We ran r²SCAN on Au2AgNiIn2 in C2 (+3% biaxial strain in the (010) plane, other dimensions held) and found that its lowest optical phonon at the zone centre (negative if imaginary) is 34.11 cm⁻¹.

When trigonal AlGa₂PSb₂ in P3m1, No. 156 ((101̄0) plane strained biaxially by +1%) is calculated with r²SCAN, the lowest optical phonon at the zone centre (negative if imaginary) is 48.11 cm⁻¹.

We ran r²SCAN on tetragonal FePdSc₂ in P4/mmm, No. 123 and found that its lowest optical phonon at the zone centre (negative if imaginary) is 145.2 cm⁻¹.

We ran AM05 on pyrite-type O₂Zn ((001)-plane biaxial strain: +3%, cell clamped out of plane) and found that its lowest optical phonon at the zone centre (negative if imaginary) is 113.4 cm⁻¹.

When tetragonal AgTi₄ in I4/mmm, No. 139 (sheared by +3% between the [100] and [001] axes) is calculated with PET-OMat-S (machine-learned potential), the lowest optical phonon at the zone centre (negative if imaginary) is 90.80 cm⁻¹.

We ran GGA-PBEsol on trigonal NbNi₂TiZn₂ in P3̄m1, No. 164 (-1% uniaxial strain parallel to [11̄00]) and found that its lowest optical phonon at the zone centre (negative if imaginary) is 104.8 cm⁻¹.

We ran r²SCAN on tetragonal Al₂CdN₄Si in I4̄2m, No. 121 (P = 10 GPa) and found that its lowest optical phonon at the zone centre (negative if imaginary) is 188.5 cm⁻¹.

We ran r²SCAN on tetragonal MnPd₅ in P4/mmm, No. 123 (remark: not the ground state) and found that its lowest optical phonon at the zone centre (negative if imaginary) is 71.44 cm⁻¹.

Measurements on unstrained AlAs (zincblende, F-43m) find a thermal conductivity of 91 W/(m K) (298 K). When AlAs (sheared by +4.5% between the [001] and [110] axes) is calculated with GGA-PBEsol, the lowest optical phonon at the zone centre (negative if imaginary) is 347.6 cm⁻¹, the mean lattice thermal conductivity at 300 K is 70.00 W/(m K) and the mean lattice thermal conductivity at 300 K with a single isotope of each element is 70.00 W/(m K).

We ran r²SCAN on rhombohedral AgCs₃K₂Sb₂ in R3̄m, No. 166 ((0001)-plane biaxial strain: -4.5%, cell clamped out of plane) and found that its lowest optical phonon at the zone centre (negative if imaginary) is 43.20 cm⁻¹.

We ran MACE-MPA-0 (machine-learned potential) on monoclinic Cu₂MgSSe₃Sn in Cm, No. 8 and found that its lowest optical phonon at the zone centre (negative if imaginary) is 58.44 cm⁻¹.

We ran PET-OMAD-S (machine-learned potential) on AlB2-type HfB2 in P6/mmm (+1% uniaxial strain along [1-100]) and found that its lowest optical phonon at the zone centre (negative if imaginary) is 412.4 cm⁻¹.

We ran Stillinger-Weber (force field) on rhombohedral ordered Cd₀.₈Zn₀.₂Se₀.₂Te₀.₈ in R3m, No. 160 and found that its lowest optical phonon at the zone centre (negative if imaginary) is 30.35 cm⁻¹.

We ran EAM (force field) on TiCu3 in Pmmn (-1% uniaxial strain along [100]) and found that its lowest optical phonon at the zone centre (negative if imaginary) is 76.76 cm⁻¹.

We ran HSE on monoclinic F₈MgY₂ in C2/m, No. 12 and found that its lowest optical phonon at the zone centre (negative if imaginary) is 111.6 cm⁻¹.

When rhombohedral Cd₄SnTe₅ in R3m, No. 160 (same cell size and shape as Cd₄ZnTe₅) is calculated with MACE-MPA-0+D3(BJ) (machine-learned potential), the lowest optical phonon at the zone centre (negative if imaginary) is -32.85 cm⁻¹.